* NiPt3Te4 in R3m, rhombohedral: PBE density of states within about 0.2 eV of the Fermi energy 0.493 states/eV per atom
* TiSiC2 in P3m1, +2% biaxial strain in the (0001) plane, other dimensions held: LDA (remark: without LO-TO splitting) highest-frequency Γ mode without LO–TO splitting 702 cm^-1
* Li2N2O3S3 in C2, monoclinic, +2% strain applied along the [100] axis: PBE calculated minimum vertical band gap 1.127 eV
* Mo2SSe3 in P-6m2, hexagonal: PBE+D3(BJ) lattice constant a 3.244 angstrom, cell parameter along the c axis 25.13 angstrom, crystallographic density Dx 6.682 g cm⁻³, mean NN distance 2.486 angstrom, minimum first-shell distance around Se 2.521 angstrom, longest Se bond length in the first coordination shell 2.529 angstrom
* LaNi3Sn2 in P6/mmm, hexagonal: PBE crystallographic density Dx 8.098 g cm⁻³, mean NN distance 2.711 angstrom, lattice constant a 5.722 angstrom, cell parameter along the c axis 3.995 angstrom, average of the 8 shortest interatomic distances from the Ni site 2.726 angstrom
* Ge3N8Si3 in R-3m, rhombohedral: PET-OMat-S+D3(BJ) (machine-learned potential) lowest q = 0 optical phonon frequency ν_opt (minus sign if imaginary) 222.7 cm^-1
* In3Al4P3As4 in R3m: PBEsol calculated bandgap 0.84 eV
* ferrous bromide, 2D form, under an in-plane biaxial strain of +2%: HSE06 (remark: doubtful: this k-mesh is coarse for a metal) vacuum work function 5.38 eV